Simulation summary

Al3Ru3TaTi in #25
functional: PBEsol
density of states within about 0.2 eV of the Fermi energy: 0.675 states/eV per atom